First-principles data

SrLa2Hg3 in P4/mmm, +3% shear strain between [100] and [001] by HSE06 → lowest zone-center optical phonon frequency (negative if imaginary) 39.37 cm-1
LaMgPtGe2 (lanthanum magnesium platinum germanide) in I-4m2, lattice parameters set to SrMgPtGe2 values by HSE06 → N(E) within ~0.2 eV of EF 0.201 states/eV per atom
Sb4S5 in P21, under 3 GPa by TASK → calculated minimum direct energy gap 1.724 eV
carborundum in P3m1, +1.5% biaxial strain parallel to (11-20) by r2SCAN → lowest zone-center optical phonon frequency (negative if imaginary) 169.8 cm-1